ScSb (scandium monoantimonide) in Fm-3m, lattice fixed to that of ScBi by optB88-vdW → K_0 50 GPa; vs experiment: unstrained ScSb (Fm-3m): bulk modulus = 58 GPa
Nb4AsP3 in Cc, Cc order with 50% unlike pairs by PET-MAD-S 1.6 (machine-learned potential) → K_0 166 GPa
rock-salt scandium monophosphide by r2SCAN meta-GGA → K_0 103 GPa
V-Mn-Co-Bi compound V2MnCoBi2 in R3m by GGA-PBE → K_0 132 GPa